First-principles data

Within r2SCAN+U+rVV10, TiIBr2 (C2/m) is found to have a density of 4.40 g/cm³ and an energy above competing phases of 8 meV/atom.
Within r2SCAN+rVV10, Rb2MnCl6 (Fm-3m) is found to have a formation energy of -1.82 eV/atom.
Within r2SCAN+rVV10, La2Eu2C2Cl5 (Immm) (remark: the magnetic order is undecided) is found to have a largest atomic moment of 6.62 μB, a magnetisation of 0.58 T, a size of the spin polarisation at Fermi level of 56 % and a lead of parallel spins over the best other order of 1 meV per magnetic atom.
Within r2SCAN+rVV10, RbK3Pt2C4 (P21/m) is found to have a bulk modulus of 45 GPa.
Within r²SCAN, Li5Mg3MoO8F (P31m) is found to have a net magnetic moment of 0.00 μB/atom.
Within r²SCAN, UCo3B2 (P6/mmm) is found to have a largest atomic moment of 1.69 μB, a magnetisation of 0.30 T, a size of the spin polarisation at Fermi level of 17 % and a lead of parallel spins over the best other order of 32 meV per magnetic atom.
MnRhRuO6 (P42nm) was studied in r²SCAN, where its largest atomic moment equals 2.42 μB, its magnetisation equals 0.26 T, its size of the spin polarisation at Fermi level equals 70 % and its lead of parallel spins over the best other order equals 29 meV per magnetic atom.
RbTl5S3 (Cm) was studied in HSE, where its theoretical least direct gap equals 1.77 eV.